Mn_Al substitution at the Σ3 (111)[1$\bar{1}$0] STGB in CsCl-type RuAl, solute coverage 6.49 atoms/nm² by PBEsol + Landauer transport (remark: the same calculation in r2SCAN missed its lab check on pure metals' clean boundaries; the solute hardly binds there; the solute's site lies off the boundary plane; what a magnetic solute adds depends strongly on the functional; may not be converged) -> specific resistance for spin-up electrons 4.18 fΩ m², spin-down RA product 3.18 fΩ m²
Mn at the Σ11 (113)[1-10] symmetric tilt grain boundary in fcc Cu, substituting for Cu, 1.18 solute atoms per nm² by r2SCAN + Landauer transport (remark: this method missed its lab check on pure metals' clean boundaries; what a magnetic solute adds depends strongly on the functional; may not be converged) -> specific resistance for spin-up electrons 0.134 fΩ m², spin-down RA product 0.258 fΩ m²
Mn_Ni substitution at the Σ3 (111)[1$\bar{1}$0] STGB in CsCl-type NiAl, solute coverage 3.52 atoms/nm² by r2SCAN + Landauer transport (remark: this method missed its lab check on pure metals' clean boundaries; what a magnetic solute adds depends strongly on the functional; may not be converged) -> specific resistance for spin-up electrons 1.50 fΩ m², spin-down RA product 3.03 fΩ m²
Mn at the (11-21)[1-100] symmetric tilt grain boundary in hcp Ru, substituting for Ru, 2.39 solute atoms per nm² by r2SCAN + Landauer transport (remark: this method missed its lab check on pure metals' clean boundaries; the functionals differ widely on the added resistance; what a magnetic solute adds depends strongly on the functional; may not be converged) -> specific resistance for spin-up electrons 0.928 fΩ m², spin-down RA product 1.00 fΩ m²